Simulation summary

compound	space group	case	theory	remark	surface energy [J/m2]
(10-11)-oriented Au<sub>3</sub>Al<sub>2</sub> surface	R-3m, rhombohedral	10.5 Å film	r2SCAN meta-GGA	-	0.95
CsCO3	R-3c	(11-20) surface, 5.9 Å film	BEEF-vdW	doubtful: it includes the strain energy of another functional's geometry	0.20